Simulation summary

| Formula | Space group | Method | Result |
|---|---|---|---|
| AuTi2HfN | P4/mmm | r²SCAN | ρλ along the worst axis 36.4 ×10⁻¹⁶ Ω m² |
| Y2TeSe | P6_3/mmc | r2SCAN+rVV10 | d_NN(Y–Se) 2.83 Å; d_NN(Y–Te) 3.12 Å |
| C18H17BrOTi | P-1 | r2SCAN+rVV10 | electron effective mass m_n* (density of states) 9.6 mₑ; conduction band effective density of states N_c at 300 K 7.5e+20 cm^-3; energy separation to the next conduction band 0.00 eV; hole effective mass 30 mₑ; hole DOS effective mass 13 mₑ; effective density of states for holes at T = 300 K 1.1e+21 cm^-3 |
| PdCu2Te6 | P-31m | r2SCAN+rVV10 | calculated E_g (with SOC) 0.00 eV |
| Sr2Pd3Ga4Si | P-4m2 | r²SCAN | ε_2^inter(3 eV) 6.1; ε_2^inter(5 eV) 5.1 |
| GaZn2Te4 | I-42m | r2SCAN+rVV10 | average interband ε₂ between 800 and 2500 nm 6.0 |
| C8H24Br2N4 | P2_1/c | r2SCAN+rVV10 | hole effective mass at 2° from [101] 3.0 mₑ; m*_h,b 6.4 mₑ; hole effective mass at 25° from [10−1] 14 mₑ |
| Y7FeCl12 | R-3 | r2SCAN+rVV10 | incompressibility 21 GPa |
| Sn2PdRh | Pmc2_1 | r²SCAN | ρλ along the worst axis 34.3 ×10⁻¹⁶ Ω m² |
| Ti5VC6 | C2/m | r²SCAN | single-crystal elastic constant C11 542 GPa; single-crystal elastic constant C12 138 GPa; single-crystal elastic constant C13 139 GPa; single-crystal elastic constant C22 543 GPa; single-crystal elastic constant C23 140 GPa; single-crystal elastic constant C33 540 GPa |
| LiBe2AlSe4 | I-42m | HSE | calculated band gap E_g 3.65 eV |
| Ir2VTa | P4/mmm | r²SCAN | calculated band gap E_g 0.00 eV |
| PdAg2Cs3Br9 | P-3m1 | r2SCAN+rVV10 | calculated band gap E_g 0.00 eV |
| ZnPd3Mg2 | Cmmm | r²SCAN | real permittivity ε′ at 633 nm -8.8; imaginary part of the dielectric function at 633 nm 10 |
| PdCu2AgF8 | C2/m | r2SCAN+U | F 2p PDOS per atom integrated over occupied states 5.7; barycentre of the filled part of the F 2p band referenced to the Fermi energy -4.17 eV |
| GaFe4V | Cmmm | r²SCAN | wavelength of the dip in R(λ) 500 nm; reflectance at the dip 53 % |